Computed values

* Cd3GeS3Te in Amm2, -4.5% biaxial strain in the (001) plane: PET-OMAD-S (machine-learned potential) cell volume per atom 24.7 Å^3/atom
* ordered PbSnAs0.5Sb1.5 in C2/m: HSE06 calculated band gap 0.00 eV